Benchmark for pyrochlore La2Hf2O7 (Fd-3m)

Lattice constant a: lab: 10.77 Å (pyrochlore); 10.764 Å (pyrochlore, powder, calcined at 1300 °C, synchrotron XRD); 10.78 Å (pyrochlore) | calculated: revPBE 10.89 Å; r²SCAN 10.74 Å; MS2 10.73 Å; HSE06 10.76 Å; LDA 10.62 Å; SCAN 10.74 Å; PBEsol 10.69 Å; RPBE 10.92 Å; vdW-DF2 11.01 Å; optB88-vdW 10.8 Å; PBE 10.83 Å; AM05 10.72 Å; r2SCAN+D4 10.75 Å; PBE0 10.77 Å
Density: lab: 7.84 g/cm³ (pyrochlore) | calculated: r2SCAN0 8.01 g/cm³; LDA 8.28 g/cm³; PBE0 7.95 g/cm³; PBE 7.807 g/cm³; r²SCAN 7.93 g/cm³; r2SCANh 7.96 g/cm³; PBEsol 8.08 g/cm³; r2SCAN+rVV10 8 g/cm³; HSE06 7.95 g/cm³; HSEsol 8.14 g/cm³